Computed values

Q: What does hybrid DFT (HSE06) give for Hf₃NbO₈ (space group No. 65) (-2% uniaxial strain parallel to [001]) (remark: doubtful: a missing or small moment may come from starting with too little spin, or none)?
A: The computed band gap is 0.00 eV.

Q: What does SevenNet-0 (machine-learned potential) give for FeTi₂Si₂ (space group No. 127)?
A: The elastic constant C44 is 76.41 GPa, the Poisson's ratio (Hill average) is 0.317, the longitudinal speed of sound in a polycrystal is 6.692 km/s, the transverse speed of sound in a polycrystal is 3.463 km/s and the elastic Debye temperature is 482.5 K.

Task: estimate the EAM (force field) result for TaMoNiAl (space group No. 216).
Answer: bulk modulus 119 GPa

Q: What does hybrid DFT (HSE06) give for Sr₂PtNi₃ (space group No. 166) (remark: without LO-TO splitting)?
A: The highest zone-center phonon frequency is 188 cm⁻¹.

Q: What does DFT (r2SCAN) give for CaIn (space group No. 221)?
A: The density of states within about 0.2 eV of the Fermi level is 0.446 states/eV per atom, the mean Fermi velocity is 9.597 10⁵ m/s, the shear modulus (Hill average) is 21.04 GPa, the Young's modulus (Hill average) is 53.14 GPa, the elastic constant C11 is 48.01 GPa and the elastic constant C12 is 31.99 GPa.

Q: What does PET-OMat-S (machine-learned potential) give for Ba2Ni4In3Ga (space group P-4m2) (remark: without LO-TO splitting)?
A: The highest zone-center phonon frequency is 191 cm⁻¹.

Task: estimate the DD-r2SCANH result for Mg2ZnO3 (space group P-3m1).
Answer: computed smallest direct gap 6.460 eV

Task: estimate the SCAN+rVV10 result for WHfSSe2Te (space group P3m1).
Answer: volume 23.1 Å³ per atom